Computed values

- Pt$_{2}$Te$_{3}$ (space group R$\bar{3}$m): r²SCAN+rVV10 E$_{f}$ -0.41 eV atom⁻¹
- nickel ditelluride (space group C2/c), spin-unpolarized: r²SCAN+rVV10 E$_{f}$ -0.03 eV atom⁻¹; vs lab value: NiTe2 (P-3m1): formation enthalpy -21 kcal/mol (298 K)